Computed values

## orthorhombic Co4Pd3Ru (Immm)
DFT (PBEsol) results
spin polarisation in the vicinity of the Fermi level: -25.17 %
largest local spin magnetic moment μ_spin: 1.803 μ_B

## cubic ZrCuF6 (Fm-3m), with the lattice vectors of ZrAuF6
DFT (PBEsol) results
spin polarisation in the vicinity of the Fermi level: -100 %
largest local spin magnetic moment μ_spin: 0.758 μ_B